Simulation summary

non-crystalline InGaZnO₄ formed by cooling at 270 kelvin per picosecond, In atom (bonded to 6 O; 3.64 Å from the defect) at an O vacancy holding one H (charge +1; as H on metal; the missing O was bonded to 1 In and 2 Zn; nearest metals Zn at 1.8 Å, In at 2.2 Å, Zn at 2.3 Å, In at 2.8 Å and Ga at 3.1 Å) by r²SCAN (remark: such values missed their lab check, which had only other elements; a learned potential made the glass; includes a lasting rearrangement of the glass; the sign means little, as η is near 1) -> ¹¹⁵In C_Q -172 MHz, η (EFG) 0.96